La3Bi2Se in Immm was studied in DFT (PBEsol) (remark: without LO-TO splitting), where its highest optical phonon frequency at Γ equals 146 cm^-1.